Calculations on the substitutionally Th-doped Σ9 (221)[1-10] symmetric tilt boundary in fcc Ir (GB area per Th atom 0.45 nm², pulled perpendicular to the GB at 0 K with Poisson contraction suppressed, GBs spaced 13 Å apart in a 76-site bicrystal of minimum transverse size 5.4 Å) with RPBE (remark: not checked against measurements; a rearranged structure's, as it gave way in part first, so it may depend much on the loading steps; usually a few % past an instability) yield a peak normal stress σ_max in an ab initio tensile test of 18.5 GPa.

With DFT-PBEsol, we obtain for an ordered alloy formed by replacing 1 out of every 8 In atoms with Si in InP in F-43m (charge-neutral In7SiP8 cell with F-43m symmetry, under [111] uniaxial tensile stress, remaining stresses zero) (remark: not checked against measurements; earlier instabilities weren't tested) a theoretical tensile strength, taken at the first true-stress peak of 11.4 GPa, a critical engineering strain εc at peak tensile stress of 16.2 % and a relative change in theoretical tensile strength σth vs. the pure host of -9.2 %.

With DFT-PBEsol, we obtain for the substitutionally Ga-doped Σ9 (221)[1-10] symmetric tilt boundary in fcc Ag (GB area per Ga atom 0.51 nm², pulled perpendicular to the GB at 0 K with Poisson contraction suppressed, GBs spaced 14 Å apart in a 80-site bicrystal of minimum transverse size 5.8 Å) (remark: not checked against measurements; a rearranged structure's, as it gave way in part first, so it may depend much on the loading steps; usually a few % past an instability) a peak normal stress σ_max in an ab initio tensile test of 9.1 GPa.

With DFT (r2SCAN), we obtain for a perfect crystal of fcc Cu (pulled normal to (55-1) at 0 K with the lateral lattice held and no shear, in its smallest cell, which allows no slip) (remark: not checked against measurements) a peak normal stress σ_max in an ab initio tensile test of 22.0 GPa.

Calculations on AlN in F-43m (in tension along [111], other stresses relaxed) with RPBE (remark: the same calculation in r2SCAN missed its lab check) yield a theoretical tensile strength, taken at the first true-stress peak of 36.0 GPa.

Calculations on CoSi2 in Fm-3m (cubic fluorite phase, [211] tensile loading, zero lateral and shear stresses) with RPBE (remark: the same calculation in r2SCAN missed its lab check; in r2SCAN an instability sets in before the peak) yield a theoretical tensile strength, taken at the first true-stress peak of 26.4 GPa.

Calculations on an ordered alloy formed by replacing 1 out of every 16 Ge atoms with S in Ge in Fd-3m (charge-neutral Ge15S cell with R3m symmetry, under [111] uniaxial tensile stress, remaining stresses zero) with DFT-PBEsol (remark: not checked against measurements; earlier instabilities weren't tested) yield a theoretical tensile strength, taken at the first true-stress peak of 10.0 GPa, a critical engineering strain εc at peak tensile stress of 20 % and a relative change in theoretical tensile strength σth vs. the pure host of -26.3 %.

With DFT-PBEsol, we obtain for CoAl in Pm-3m (tensile loading in the [110] direction, uniaxial stress state) (remark: the same calculation in r2SCAN missed its lab check; in r2SCAN an instability sets in before the peak) a theoretical tensile strength, taken at the first true-stress peak of 38.0 GPa.

With DFT (r2SCAN), we obtain for TiO2 in I41/amd (anatase structure, in tension along [100], other stresses relaxed) (remark: this method missed its lab check; in r2SCAN an instability sets in before the peak) a theoretical tensile strength, taken at the first true-stress peak of 25.4 GPa and a σ_ideal/E of 0.104.

Calculations on Sn in I41/amd (β-Sn structure, uniaxial tension along [110], other stress components relaxed) with DFT (r2SCAN) (remark: this method missed its lab check) yield a theoretical tensile strength, taken at the first true-stress peak of 5.35 GPa and a σ_ideal/E of 0.069.

With RPBE, we obtain for TaN in P-62m (ε phase, uniaxial tension along [10-10], other stresses relaxed) (remark: the same calculation in r2SCAN missed its lab check) a theoretical tensile strength, taken at the first true-stress peak of 45.7 GPa.

Calculations on SrF2 in Fm-3m (fluorite-type structure, in tension along [111], other stresses relaxed) with RPBE (remark: the same calculation in r2SCAN missed its lab check) yield a theoretical tensile strength, taken at the first true-stress peak of 3.72 GPa.